Crystal  Symmetry  System  Method  Density of states within about 0.2 eV of the Fermi energy [states/eV per atom]  ⟨v_F⟩ [10⁵ m/s]
MgZrBi2  R-3m  +1% uniaxial strain along [0001]  DFT-LDA  0.468  4.726